Computed values

Mo5V3 [P4/mmm], -1.5% biaxial strain in the (001) plane, other dimensions held by DFT (r2SCAN) => density of electronic states g(E) within roughly 0.2 eV on either side of the Fermi level 0.528 states/eV per atom, elastic strain energy 12.13 meV/atom, mean in-plane stress σ∥ (positive = tensile) -9.380 GPa
Cu4Ge2Zr3 [P-62m] by DFT (r2SCAN) => density of electronic states g(E) within roughly 0.2 eV on either side of the Fermi level 0.344 states/eV per atom
LaMg3Y2 [P4/mmm], on the lattice of Mg3Y2Sc by DFT (r2SCAN) => density of electronic states g(E) within roughly 0.2 eV on either side of the Fermi level 1.077 states/eV per atom
LaMg2Zn2 [C2/m] by DFT-PBEsol => density of electronic states g(E) within roughly 0.2 eV on either side of the Fermi level 0.654 states/eV per atom, unscreened plasma energy averaged over polarisation directions 4.048 eV, ⟨ρλ⟩ (orientational average) 16.52 10⁻¹⁶ Ω m²
Ga2GeSnSr3 [Imm2] by BLYP => density of electronic states g(E) within roughly 0.2 eV on either side of the Fermi level 0.291 states/eV per atom
Rb2AuF5 [P4/mmm], on the lattice of Rb2CuF5 by r2SCAN+rVV10 => density of electronic states g(E) within roughly 0.2 eV on either side of the Fermi level 0.595 states/eV per atom
NiRuW2 [Pmm2], +1% uniaxial strain along [001] by hybrid DFT (HSE06) (remark: doubtful: the average over energy may be far from the value at the Fermi level itself, and can even change the other way) => density of electronic states g(E) within roughly 0.2 eV on either side of the Fermi level 0.642 states/eV per atom
Cu3Mg5 [Cmmm], on the lattice of Mg5Au3 by HISS => density of electronic states g(E) within roughly 0.2 eV on either side of the Fermi level 0.283 states/eV per atom
CoN [F-43m], at 3 GPa by vdW-DF => density of electronic states g(E) within roughly 0.2 eV on either side of the Fermi level 0.772 states/eV per atom, mean Fermi speed 4.770 10⁵ m/s
HfMoNiTi [P4mm] by DFT-PBEsol => density of electronic states g(E) within roughly 0.2 eV on either side of the Fermi level 0.859 states/eV per atom, mean Fermi speed 3.282 10⁵ m/s, G_VRH 55.72 GPa, VRH-averaged elastic modulus E 150.6 GPa, c11 252.3 GPa, c12 149.0 GPa
AgHf4N2Sn [P-6m2] by DFT-PBEsol => density of electronic states g(E) within roughly 0.2 eV on either side of the Fermi level 0.394 states/eV per atom, G_VRH 78.56 GPa, VRH-averaged elastic modulus E 203.1 GPa, c11 265.5 GPa, c12 96.73 GPa, c13 121.0 GPa
PtZn3 [I4/mmm] by optB86b-vdW => density of electronic states g(E) within roughly 0.2 eV on either side of the Fermi level 0.230 states/eV per atom, mean Fermi speed 9.580 10⁵ m/s
Nb [Fd-3m] by DFT-PBEsol => density of electronic states g(E) within roughly 0.2 eV on either side of the Fermi level 0.987 states/eV per atom, G_VRH 49.87 GPa, VRH-averaged elastic modulus E 137.1 GPa, E − E_bcc 172.1 meV/atom, Poisson's ratio νH in the Hill approximation 0.375, polycrystalline P-wave velocity 5.426 km/s [expt.: Nb (Im-3m): Young's modulus = 104 GPa (298 K, dynamic impact), longitudinal speed of sound = 5068 m/s, or 5.068 km/s (293 K); Nb (bcc, Im-3m): shear modulus = 37.5 GPa (polycrystal, 298 K), Poisson's ratio = 0.397 (298 K)]
Ag2BePbTe4 [I-42m] by DFT-PBEsol => density of electronic states g(E) within roughly 0.2 eV on either side of the Fermi level 0.474 states/eV per atom
CoCu5 [P4/mmm], +2.25% uniaxial strain along [001], other dimensions held by optB88-vdW => density of electronic states g(E) within roughly 0.2 eV on either side of the Fermi level 0.573 states/eV per atom, DOS spin polarization near EF -47.48 %, largest atomic spin magnetic moment 1.609 Bohr magnetons
Nb2PtTa2 [Cm], +2.4% uniaxial strain along [010] by optB86b-vdW => density of electronic states g(E) within roughly 0.2 eV on either side of the Fermi level 0.817 states/eV per atom
heazlewoodite-type Ni3Se2 by N12 => density of electronic states g(E) within roughly 0.2 eV on either side of the Fermi level 0.420 states/eV per atom
AlAsGaN [P3m1] by hybrid DFT (HSE06) => density of electronic states g(E) within roughly 0.2 eV on either side of the Fermi level 0.053 states/eV per atom
CaZn2Al [R-3m], on the lattice of CaCu2Al by HSE12 => density of electronic states g(E) within roughly 0.2 eV on either side of the Fermi level 0.320 states/eV per atom, mean Fermi speed 8.798 10⁵ m/s
NbRe2Zr [P4/mmm] by mBEEF => density of electronic states g(E) within roughly 0.2 eV on either side of the Fermi level 0.558 states/eV per atom, mean Fermi speed 5.688 10⁵ m/s
AlSc2Si [Pmma], on the lattice of Sc2GaAl by DFT (r2SCAN) => density of electronic states g(E) within roughly 0.2 eV on either side of the Fermi level 0.756 states/eV per atom
AuTa [Cmme], at 20 GPa by DFT-PBEsol => density of electronic states g(E) within roughly 0.2 eV on either side of the Fermi level 0.647 states/eV per atom, mean Fermi speed 5.160 10⁵ m/s
AlSiSr [I41md] by rSCAN => density of electronic states g(E) within roughly 0.2 eV on either side of the Fermi level 0.396 states/eV per atom
O2Ru [P42/mnm], -1.5% biaxial strain in the (001) plane by WC => density of electronic states g(E) within roughly 0.2 eV on either side of the Fermi level 0.553 states/eV per atom